Calculated properties

Formula	System	Functional	Remark	E_B(O 1s) (adsorbate-free surface E_vac = 0, calibrated to one experimental line) [eV]	XPS chemical shift of O 1s from the substrate component [eV]
amorphous InGaZnO4 with 6.9 OH groups/nm²	surface O atom (bonded to Ga, and to Mo of the adsorbate; 0.5 Å below the adsorbate-free surface's top heavy atom; one of 2 alike) beside the adsorbed product of the step O-H* + O-MoO2Cl* → (O)2MoO2* + HCl (earlier: MoO2Cl2 binds at O-H and loses Cl as HCl), coverage 0.86 per nm²	HSE06 ΔSCF on r2SCAN+rVV10 geometries	its lab check passed, but had no case like this; one small patch, and a learned potential made the glass; the surface is metastable, as it has a lower form; the product may have lower forms	535.85	1.32